First-principles data

CuGaS<sub>2</sub> (copper gallium sulfide) (#31), (100)-oriented surface, film 7.5 angstroms in thickness by r2SCAN+D3(BJ)-ATM -> surface energy 0.52 J/m2
WMoSeTe<sub>3</sub> (#12) by PBEsol -> calculated smallest direct gap 0.960 eV
intermetallic GdPt<sub>3</sub>, thin film exposing the (111) face, ≈9 Å thick, Gd → La substitution at the outermost Gd sites by r2SCAN -> calculated band gap 0.00 eV
HfNbC<sub>2</sub> (hafnium niobium carbide) (#123), neutral Nb on the Hf site (Nb<sub>Hf</sub>), 32-atom host supercell, chemical potentials taken from the elemental phases by SevenNet-0 (machine-learned potential) -> defect formation energy 1.01 eV
MgCdSeS (#8) by PBE+D3(BJ) -> mean electron mass 0.16 m_e
hexagonal ZnSe, Fe substituting for Zn (Fe<sub>Zn</sub>), 12.5% Fe doping, +2% biaxial strain in the (0001) plane by PBE -> lattice constant a 4.131 Å, lattice constant c 6.564 Å, mean distance from the doped site to its 4 nearest neighbours 2.482 Å, change in volume per atom -0.235 %
Cs2RbTaO8 (I-42m), F substituting for O (7-fold site), 1 in 16 by r2SCAN+D3(BJ)-ATM (remark: doubtful: it includes the strain energy of another functional's geometry) -> substitution energy -2.07 eV
SiO<sub>2</sub> (#82), (110)-oriented surface, film 6.3 angstroms in thickness by PBE -> ionization energy 8.13 eV; vs expt.: SiO2 (amorphous): ionisation energy 9.4 eV
Tl<sub>3</sub>NbS<sub>2</sub>Se<sub>2</sub> (#42), ε<sub>biaxial</sub> = -2.4%, strain plane (001) in the ordered-cell basis by LDA -> calculated widest gap near the Fermi level 1.307 eV, calculated gap between filled and empty levels 1.307 eV
intermetallic RuCuAl<sub>2</sub> (#123), Sn substituting for Al (Sn<sub>Al</sub>), substituted fraction x = 1/16 by r2SCAN (remark: doubtful: it includes the strain energy of another functional's geometry) -> substitution energy 1.60 eV
Ti<sub>2</sub>NbN<sub>3</sub> (titanium niobium nitride) (#139), (001)-oriented surface, film 6.4 angstroms in thickness by PET-OMat-S (machine-learned potential) -> surface energy 1.15 J/m2
zinc-blende AlAs (F-43m), (110) surface, 10.1 Å film by LDA (remark: doubtful: it includes the strain energy of another functional's geometry) -> surface energy 0.89 J/m2
hcp Au, (0001)-oriented surface, film 21.9 angstroms in thickness by r2SCAN -> calculated band gap 0.00 eV; vs expt.: bulk Au (Fm-3m): band gap 0 eV (a metal, no gap)
Hf<sub>2</sub>ZrTiCl<sub>12</sub> (hafnium zirconium titanium chloride) (#162) by LDA -> energy of formation -1.94 eV/atom
Mg<sub>2</sub>SSe (#160), (11-20)-oriented surface, film 6.2 angstroms in thickness by PBE -> ionization energy 5.92 eV
NbWO<sub>4</sub> (niobium tungsten oxide) (#65) by PBE -> energy of formation -2.19 eV/atom
rutile SnO<sub>2</sub> (#136), (001)-oriented surface, film 4.9 angstroms in thickness by r2SCAN+rVV10 -> ionization energy 6.55 eV; vs expt.: SnO2 (P42/mnm): ionisation energy 8.6 eV
LaMnAs (lanthanum manganese arsenide) (#129) by LDA -> density of states within about 0.2 eV of the Fermi level 0.831 states/eV per atom, spin polarisation near the Fermi level -68.74 %, largest spin moment on one atom 1.131 μB
Zr<sub>2</sub>HfSiO<sub>8</sub> (#35), neutral Hf on the Zr site (Hf<sub>Zr</sub>) (site 1 of 2), 24-atom host supercell by PBE -> mean outward shift of the defect site's first shell of neighbours -0.010 Å, largest shift of a host atom 0.015 Å
CsKAg<sub>4</sub>Cl<sub>4</sub>IBr (#6) by PBE+D3 -> calculated widest gap near the Fermi level 2.174 eV, calculated gap between filled and empty levels 2.174 eV
fcc Ti, (110)-oriented surface, film 12.9 angstroms in thickness by PBE -> density of states within about 0.2 eV of the Fermi level 1.567 states/eV per atom
Hg<sub>2</sub>TeSe (#115) by SevenNet-l3i5 (machine-learned potential) -> volume 33.9 Å³/atom
rocksalt MgO, (001)-oriented surface, film 17.0 angstroms in thickness by LDA -> electron affinity 1.67 eV; vs expt.: MgO (Fm-3m): electron affinity 1 eV
Mg<sub>6</sub>ZnCd<sub>3</sub>O<sub>10</sub> (magnesium zinc cadmium oxide) (#6) by PBE -> mean electron mass 0.26 m_e
WVN<sub>2</sub> (tungsten vanadium nitride) (#164), (10-10)-oriented surface, film 9.7 angstroms in thickness by WC -> work function 4.34 eV
WMoSeTe<sub>2</sub>S (#156) by PBEsol (remark: doubtful: it includes the strain energy of another functional's geometry) -> energy of formation -0.39 eV/atom
InGa<sub>3</sub>P<sub>4</sub> (indium gallium phosphide) (#156), (11-20)-oriented surface, film 7.9 angstroms in thickness by HSE06@PBE -> ionization energy 5.90 eV
CuPt-ordered GaInAs<sub>2</sub> (#160), (11-20)-oriented surface, film 6.2 angstroms in thickness by LDA -> calculated smallest direct gap 0.669 eV; vs expt.: bulk Ga0.5In0.5As (alloy, F-43m): band gap 0.81 eV
Cd<sub>5</sub>ZnP<sub>2</sub>As<sub>2</sub> (#65) by PBE -> density of states within about 0.4 eV of the Fermi level 0.079 states/eV per atom
Pb<sub>2</sub>SSe (#166), (11-20)-oriented surface, film 6.5 angstroms in thickness by PBEsol (remark: doubtful: it includes the strain energy of another functional's geometry) -> surface energy 0.62 J/m2
YSc<sub>4</sub>In<sub>3</sub>N<sub>8</sub> (yttrium scandium indium nitride) (#6) by PBEsol -> mean distance from In to its 6 nearest neighbours 2.325 Å
corundum-type In2O3 (R-3c), Ge substituting for In, 1 in 12 by PET-OMat-S (machine-learned potential) -> substitution energy 0.84 eV